First-principles data

crystal & space group & system & functional & remark & lowest principal component of the activation elastic dipole tensor, transition state minus the orientation average of the ground state (positive if the crystal expands) [eV] & ΔP$_{2}$ (ΔP$_{1}$ ≤ ΔP$_{2}$ ≤ ΔP$_{3}$), principal values of the saddle-point elastic dipole minus the orientation-averaged ground-state dipole, positive = expansive [eV] & highest principal value of the activation elastic dipole tensor (saddle point minus orientation-averaged ground state, positive for expansion) [eV] \\
\hline
monoclinic HfO$_{2}$ & - & S interstitial migration, path: the lowest for long-range travel within one plane, charge +2 & PBEsol & a rival form or path lies close; not checked against measurements & -0.5 & 9.2 & 21.9 \\
beta-Si3N4 & P63/m & Al migration by the interstitial mechanism, path: the lowest for long-range travel along one line, charge +3 & PBEsol & not checked against measurements & -0.6 & 1.8 & 1.8 \\